Calculated properties

With r2SCAN, we obtain for hexagonal MgAgIn (P-62m, No. 189) a density of states at the Fermi level of 0.29 per eV per atom.
With r2SCAN, we obtain for orthorhombic La₂Pd₂Si (Immm, No. 71) a density of states at the Fermi level of 0.30 per eV per atom.
Calculations on tetragonal Ba₂Zn₄In₃Ge (P-4m2, No. 115) with r2SCAN yield a density of states at the Fermi level of 0.44 per eV per atom.
Calculations on tetragonal SrMgBi₂ (I4/mmm, No. 139) with r²SCAN+rVV10 yield a density of states at the Fermi level of 0.20 per eV per atom.